DFT results

HSE06+D3(BJ) gives monoclinic In$_2$Se$_3$ in Cm a maximum zone-centre vibrational frequency of the computational cell of 226.2 cm^-1.
r²SCAN predicts that tetragonal Zn$_2$Pb$_3$Te$_5$ in I$\bar{4}$m2 has a lowest Γ-point phonon frequency excluding acoustic modes (imaginary reported as negative) of -26.27 cm^-1.
PET-OMAD-S (machine-learned potential) predicts that orthorhombic ordered Cd$_{0.25}$Mg$_{0.75}$O in Cmmm has an arithmetic mean of the Voigt and Reuss shear moduli of 89.59 GPa, an E$_{VRH}$ of 224.6 GPa, a ν$_H$ of 0.253, a polycrystalline longitudinal elastic wave velocity v$_l$ of 7.382 km/s, a S-wave velocity of the polycrystalline material of 4.243 km/s and a Debye characteristic temperature from elastic data of 642.8 K.
r²SCAN predicts that YSc2In3TeS5 in Cm has a heat of formation of -1.5 eV atom⁻¹.
r²SCAN gives HfZnAl2 in Cmmm a mean density of states in a window of roughly ±0.4 eV centred on E$_F$ of 0.249 states/eV per atom.
r²SCAN gives tetragonal CuAu$_2$Ti in P4mm a V/N of 16 Å^3/atom.
LMBJ gives LiAlSe₂ in P4̄m2, #115 a m$_e$* of 0.29 m0.
optPBE-vdW predicts that trigonal ZrHfSe$_3$Te in P3m1 (biaxial ε$_∥$ = +2%, (0001) plane) has a V/N of 29 Å^3/atom.
HSE predicts that tetragonal Al$_2$ZnS$_4$ in P$\bar{4}$2m (remark: without LO-TO splitting) has a highest-frequency Γ mode without LO–TO splitting of 483 cm^-1.
DFT-LDA predicts that MnCuAl2 in P4/mmm has a heat of formation of -0.3 eV atom⁻¹.
r²SCAN gives tetragonal ScSrBa$_2$ in P4mm a density of 3.408 g/cm3, a mean nearest-neighbour distance of 3.850 Å, a unit cell dimension a of 4.334 Å, a lattice constant c of 10.56 Å and an average Sc-site bond length (14 nearest neighbors) of 4.112 Å.
DFT-LDA gives orthorhombic NiCsH in Cmcm (remark: doubtful: it includes the strain energy of another functional's geometry) a heat of formation of 0.0 eV atom⁻¹.
MGGAC gives B19 PtV in Pmma (uniaxially strained by -0.8% along [010]) a mean density of states in a window of roughly ±0.2 eV centred on E$_F$ of 1.008 states/eV per atom and a ⟨v$_F$⟩ of 3.265 10⁵ m/s.
DFT-LDA gives orthorhombic LiAg$_5$ in Pmmm a heat of formation of -0.1 eV atom⁻¹.
SOGGA predicts that tetragonal InPt$_2$Sc in P4/mmm has a heat of formation of -0.9 eV atom⁻¹.
HSE predicts that monoclinic SnIn$_4$O$_8$ in C2/m has a calculated band gap of 2.7 eV.
PET-OMat-S (machine-learned potential) predicts that rhombohedral AlGa$_3$InSb$_5$ in R3m (biaxial ε$_∥$ = +2%, (0001) plane) (remark: without LO-TO splitting) has a highest-frequency Γ mode without LO–TO splitting of 304 cm^-1.
SevenNet-l3i5 (machine-learned potential) gives RhIr2Al4 in R-3m an arithmetic mean of the Voigt and Reuss shear moduli of 46.54 GPa, an E$_{VRH}$ of 128.1 GPa, a C11 of 249.8 GPa, a C12 of 144.8 GPa, a C13 of 124.2 GPa and a C33 of 271.2 GPa.
HSE predicts that trigonal TiSTe in P$\bar{3}$m1 (biaxial ε$_∥$ = -4.5%, (0001) plane) has a calculated band gap of 0.0 eV.
GGA-PBEsol gives GaAl2P3 in Imm2 (at 4 GPa) a V/N of 20 Å^3/atom.
SevenNet-l3i5 (machine-learned potential) gives tetragonal ordered Mg$_{0.2}$Zn$_{0.8}$O in I$\bar{4}$ a bulk modulus B of 129 GPa.
optB88-vdW gives monoclinic Bi$_5$ZnBa$_4$ in C2/m a heat of formation of -0.8 eV atom⁻¹.
r²SCAN predicts that WNb4 in C2/m has a density of 10.54 g/cm3, a mean nearest-neighbour distance of 2.799 Å, a unit cell dimension a of 13.48 Å, a b of 4.623 Å, a lattice constant c of 2.835 Å and an interaxial angle β in the conventional cell of 98.03 °.
PET-MAD-S 1.6 (machine-learned potential) gives rhombohedral In$_2$Sc$_2$S in R$\bar{3}$m (-1.5% [11$\bar{2}$0] uniaxial strain, lateral dimensions fixed) a lowest Γ-point phonon frequency excluding acoustic modes (imaginary reported as negative) of 46.45 cm^-1.